Crystal	Method	Remark	log10 of the thermal desorption rate constant k_des in s⁻¹ at 200 °C	log10 of the thermal desorption rate constant k_des in s⁻¹ at 300 °C	log10 of the thermal desorption rate constant k_des in s⁻¹ at 400 °C
CH3NCH2 on θ-CuAl2(101), Al/Cu termination	detailed balance with unit sticking on rev-vdW-DF2	this method missed its lab check on binding energies	1.9	4.7	6.6